DFT results

PaMo2O8 (Cm)
functional: DFT-r2SCAN
n-type DOS effective mass: 3.9 m0
conduction-band effective DOS at 300 K: 1.9e+20 cm⁻³
energy offset of the next same-spin conduction band: 0.07 eV
separation between the spin-up and spin-down conduction band minima: 0.06 eV
hole effective mass mh*: 9.2 m0
density-of-states mass md* for holes: 10 m0

Fe6O7F5 (Pm)
functional: r2SCAN+U
n-type DOS effective mass: 1.8 m0
conduction-band effective DOS at 300 K: 6.1e+19 cm⁻³
energy offset of the next same-spin conduction band: 1.57 eV
separation between the spin-up and spin-down conduction band minima: 1.38 eV
hole effective mass mh*: 1.7 m0
density-of-states mass md* for holes: 2.4 m0

lithium calcium silicate (I-42m)
functional: DFT-r2SCAN
n-type DOS effective mass: 0.51 m0
conduction-band effective DOS at 300 K: 9.2e+18 cm⁻³
energy separation to the next conduction band: 0.54 eV
hole effective mass mh*: 2.8 m0
density-of-states mass md* for holes: 2.6 m0
effective DOS Nv (T = 300 K): 1.1e+20 cm⁻³

GaV3O9 (C2/c)
functional: DFT-r2SCAN
n-type DOS effective mass: 5.3 m0
conduction-band effective DOS at 300 K: 3.1e+20 cm⁻³
energy separation to the next conduction band: 0.06 eV
hole effective mass mh*: 7.3 m0
density-of-states mass md* for holes: 8.0 m0
effective DOS Nv (T = 300 K): 5.7e+20 cm⁻³

Ca2AlMoO6 (P2_1/c)
functional: r2SCAN+U
n-type DOS effective mass: 2.9 m0
conduction-band effective DOS at 300 K: 1.2e+20 cm⁻³
energy offset of the next same-spin conduction band: 0.00 eV
separation between the spin-up and spin-down conduction band minima: 0.58 eV
hole effective mass mh*: 4.9 m0
density-of-states mass md* for holes: 6.4 m0

Li3Tl3CrBr8 (C2/m)
functional: r2SCAN+U+rVV10
n-type DOS effective mass: 2.4 m0
conduction-band effective DOS at 300 K: 9.5e+19 cm⁻³
energy offset of the next same-spin conduction band: 0.75 eV
separation between the spin-up and spin-down conduction band minima: 0.18 eV
hole effective mass mh*: 3.9 m0
density-of-states mass md* for holes: 2.6 m0

AgTa2O6 (C2/m)
functional: DFT-r2SCAN
n-type DOS effective mass: 3.5 m0
conduction-band effective DOS at 300 K: 1.6e+20 cm⁻³
energy offset of the next same-spin conduction band: 3.33 eV
hole effective mass mh*: 1.2 m0
density-of-states mass md* for holes: 4.2 m0
effective DOS Nv (T = 300 K): 2.2e+20 cm⁻³

Na3Pm3HfS8 (R-3m)
functional: r2SCAN+rVV10
n-type DOS effective mass: 0.66 m0
conduction-band effective DOS at 300 K: 1.4e+19 cm⁻³
energy separation to the next conduction band: 0.26 eV
hole effective mass mh*: 1.3 m0
density-of-states mass md* for holes: 3.9 m0
effective DOS Nv (T = 300 K): 1.9e+20 cm⁻³